Crystal	Space group	System	Functional	Remark	Magnetization M [μ_B/atom]
Gd<sub>3</sub>Pd<sub>3</sub>AlGa<sub>2</sub>	Amm2, no. 38	in the unit cell of Gd<sub>3</sub>Ni<sub>3</sub>AlGa<sub>2</sub>	PBEsol	-	2.37
MnPdSeS<sub>3</sub>	Cm, no. 8	in the unit cell of MnNiSeS<sub>3</sub>	HSE06	-	0.50
CsRb<sub>2</sub>IrO<sub>4</sub>	I-4m2, no. 119	-	r2SCAN	-	0.25
Cd<sub>3</sub>MnS<sub>3</sub>Se	Amm2, no. 38	-	PBEsol+SOC	-	0.62
NpPd<sub>2</sub>Si<sub>2</sub>	I4/mmm, no. 139	+1.2% isotropic strain within the (110) plane	PBEsol	not the ground state	0.75
MnCo4Pd	P2/m	-	PBEsol	-	1.69
GdOF	Cmme	-	PBEsol	-	0.00
AcFeO6I	P312	-	rSCAN	-	0.45
LiNi<sub>2</sub>	Pnma, no. 62	in the unit cell of MgNi<sub>2</sub>	r2SCAN+rVV10	-	0.36
VS<sub>2</sub>	P6<sub>3</sub>/mmc, no. 194	in the unit cell of NbS<sub>2</sub>	LDA	-	0.22
Ca<sub>2</sub>CuF<sub>8</sub>	C2/m, no. 12	(010) plane strained biaxially by +3%, remaining dimensions unchanged	r2SCAN	-	0.09
PrAuO<sub>3</sub>	R-3c, no. 167	-	PBEsol	-	0.36
Ru3Ag2Co7	P3m1	-	PBEsol	-	0.88
Ti<sub>3</sub>NbRu<sub>3</sub>Co	Amm2, no. 38	-	PBEsol	-	0.17
Mn<sub>2</sub>Cu<sub>9</sub>Sb	P4/mmm, no. 123	at 3 GPa	PBEsol	-	0.68
hexagonal Laves phase Mn<sub>2</sub>Co<sub>3</sub>Ge	-	-1.5% isotropic strain within the (11-20) plane	HSE06	-	2.23
FePt<sub>2</sub>Co	Pmmm, no. 47	-	rVV10	-	1.41
Cu<sub>13</sub>Co<sub>2</sub>	C2/m, no. 12	-	PBEsol	-	0.15
FeCo<sub>2</sub>PtN	P4/mmm, no. 123	-	r2SCAN-L	-	1.24
TaCo<sub>2</sub>	I4/mmm, no. 139	-	vdW-DF-cx	-	0.64
TaTiCo6	Pmm2	-2% biaxial strain in the (001) plane	PBEsol	-	0.55
VRuCoAl	P4mm, no. 99	-	AM05	-	0.23
HfVSeTe<sub>3</sub>	Pm, no. 6	-	optB86b-vdW	-	0.22
Mn2Co2Al7	C2/m	-	mBEEF	-	0.59